Q: What does HSEsol give for the (Zr_{Al} + Zn_{Al}) complex in alpha-aluminium oxide (in its lowest form at each charge) (remark: its two charges lie on unlike sites or axes; not checked against measurements)?
A: The ε(0/−) − Ev is 6.70 eV, the shift per unit pressure of the (0/-1) defect level measured from the valence band edge, ET − EV is 11 meV/GPa and the pressure coefficient of the (0/-1) transition level relative to the conduction band, as depth below the CBM is 38 meV/GPa.